RbIBr2 (Pnma): theory against experiment

Density: expt.: 3.84 g/cm³ (orthorhombic) | calculated: r2SCAN+rVV10 4.28 g/cm³